r2SCAN+rVV10 predicts that a hexagonal wurtzite Zn₀.₆₇Mg₀.₃₃O(0001) slab between the N-terminated (111) surfaces of two NbN electrodes shorted together (8 cation planes thick, ordered alloy with zigzag chains of the rarer cation, rock-salt NbN strained to fit the film, abrupt single-domain model, at the interface that the polarization points toward) (remark: not checked against measurements; an electrode reconstructed) has a number of contacts from film Zn to electrode N, normalized by interface area of 7.3 per nm², a smallest interatomic separation between film-side Zn and electrode-side N of 2.01 angstrom, an average contact length d_avg from zinc in the film to nitrogen in the electrode of 2.01 angstrom, a number of contacts from film Mg to electrode N, normalized by interface area of 3.7 per nm², a smallest interatomic separation between film-side Mg and electrode-side N of 2.08 angstrom and an average contact length d_avg from magnesium in the film to nitrogen in the electrode of 2.08 angstrom.